First-principles data

[optPBE-vdW] rhombohedral MgSc₄PdCu₂ in R3̄m, rhombohedral: D(E) averaged from about 0.2 eV below to about 0.2 eV above EF = 0.810 states/eV per atom
[r2SCAN] (100)-oriented tetragonal CoPdSi surface in P4/nmm, tetragonal, film thickness 7.0 Å: work function Φ = 4.76 eV